Computed values

Within LDA, a neutral vacancy on the Se sublattice (site 2 of 2) in ordered GeS0.25Se0.5Te0.25 (space group Pm) (32-atom supercell, referenced to the pure elements) (remark: doubtful: it includes the strain energy of another functional's geometry) is found to have a defect formation energy of 2.44 eV.

Measurements on Ni2MnGa (Fm-3m) find a saturation moment per atom of 1.05 μB. Within PBE, Ni2MnGa (space group I4/mmm) is found to have a net moment of 1.05 μB per atom.